{"compound": "barium zinc antimonide (Ba₂ZnSb₂)", "space_group": "Ibam, No. 72", "method": "PBE", "energy of formation [eV/atom]": -0.90}
{"compound": "SrBiO2Br", "space_group": "Cmcm", "method": "vdW-DF3-opt2", "energy of formation [eV/atom]": -2.09}
{"compound": "Sr₂TaO₆B", "space_group": "Cmcm, No. 63", "method": "r2SCAN", "energy of formation [eV/atom]": -3.08}
{"compound": "lanthanum carbide (LaC₉)", "space_group": "P3̄m1, No. 164", "method": "r2SCAN", "energy of formation [eV/atom]": -0.09}
{"compound": "Li4MgN2", "space_group": "R-3m", "method": "r2SCAN", "energy of formation [eV/atom]": -0.57}
{"compound": "Mg2ZnN2", "space_group": "C2/c", "method": "HSE06", "calculated band gap [eV]": 2.14}
{"compound": "calcium vanadium technetium oxide (Ca₂VTcO₆)", "space_group": "P2₁/c, No. 14", "method": "r2SCAN+U", "energy of formation [eV/atom]": -2.72}
{"compound": "Lu4O5I2", "space_group": "P-4m2", "method": "HSE06", "calculated least direct gap [eV]": 2.89}
{"compound": "ZrSe₂S", "space_group": "P2₁/m, No. 11", "method": "HSE06", "net moment [μB/atom]": 0.00}
{"compound": "RbRuOF4", "space_group": "P21/m", "method": "r2SCAN+rVV10", "volume [Å³/atom]": 15.1}
{"compound": "NaGaSn5", "space_group": "C2", "method": "r2SCAN", "volume [Å³/atom]": 31.7}
{"compound": "cesium platinum antimonide (Cs₂PtSb₂)", "space_group": "Cmcm, No. 63", "method": "HSEsol", "energy of formation [eV/atom]": -0.44}
{"compound": "calcium bismuth zirconium fluoride (CaBi₆Zr₆F₄₄)", "space_group": "F4̄3m, No. 216", "method": "PBE0", "volume [Å³/atom]": 19.1}
{"compound": "hafnium carbide (Hf₆C₅)", "space_group": "P3̄m1, No. 164", "method": "r2SCAN", "net moment [μB/atom]": 0.00}
{"compound": "LiVO₃ (lithium metavanadate)", "space_group": "R3, No. 146", "method": "r2SCAN+rVV10", "net moment [μB/atom]": 0.00}
{"compound": "LiMnBr3", "space_group": "P6322", "method": "r2SCAN+U+rVV10", "largest atomic moment [μB]": 4.56, "magnetisation [T]": 0.00, "lead of parallel spins over the best other order [meV per magnetic atom]": -22}
{"compound": "HBO", "space_group": "I4₁md, No. 109", "method": "HSE06", "calculated band gap [eV]": 9.51}
{"compound": "tetragonal BaO2", "space_group": "I4/mmm", "measured": "density = 5.43 g/cm³ (tetragonal)", "method": "r2SCAN", "density [g/cm³]": 5.65, "energy above competing phases [meV/atom]": -208, "cohesive energy [eV/atom]": 4.66}
{"compound": "BeMnF4", "space_group": "I41/amd", "method": "r2SCAN", "density [g/cm³]": 3.63, "energy above competing phases [meV/atom]": 1, "cohesive energy [eV/atom]": 4.95}
{"compound": "CsVS₂O₈", "space_group": "P3̄, No. 147", "method": "r2SCAN+U", "volume [Å³/atom]": 15.3}
{"compound": "Pd2IrSb", "space_group": "Fm-3m", "method": "r2SCAN", "energy of formation [eV/atom]": 0.09}
{"compound": "AlEuSiN₃", "space_group": "P2₁, No. 4", "method": "r2SCAN", "net moment [μB/atom]": 1.17}
{"compound": "vanadium manganese antimonide (VMnSb₂)", "space_group": "P3̄m1, No. 164", "method": "r2SCAN+rVV10", "energy of formation [eV/atom]": -0.21}
{"compound": "Ca2AuIn", "space_group": "Cmcm", "method": "r2SCAN", "net moment [μB/atom]": 0.00}
{"compound": "Li4BaS3", "space_group": "I-42m", "method": "r2SCAN", "density [g/cm³]": 2.54, "energy above competing phases [meV/atom]": 371, "cohesive energy [eV/atom]": 3.52}
{"compound": "V₃TeCl₄", "space_group": "Cm, No. 8", "method": "r2SCAN", "largest atomic moment [μB]": 2.46, "magnetisation [T]": 0.00, "lead of parallel spins over the best other order [meV per magnetic atom]": -43.5}
{"compound": "SrZnAsH", "space_group": "P3m1", "method": "HSE06", "calculated least direct gap [eV]": 2.13}
{"compound": "lanthanum platinum silicide (LaPtSi)", "space_group": "I4₁md, No. 109", "method": "r2SCAN", "net moment [μB/atom]": 0.00}
{"compound": "β-eucryptite (AlLiSiO₄)", "space_group": "P6₂22, No. 180", "measured": "AlLiSiO4 (phase not stated): formation enthalpy = -2124.2 kJ/mol (298 K)", "method": "r2SCAN", "energy of formation [eV/atom]": -3.00}
{"compound": "CoO₂ (cobalt dioxide)", "space_group": "Pnma, No. 62", "method": "r2SCAN+rVV10", "energy of formation [eV/atom]": -1.16}
{"compound": "Ra₂SiO₄", "space_group": "P3m1, No. 156", "method": "r2SCAN", "volume [Å³/atom]": 19.4}
{"compound": "Ca(OH)Cl·5H₂O", "space_group": "C2, No. 5", "method": "r2SCAN+D3", "energy of formation [eV/atom]": -1.32}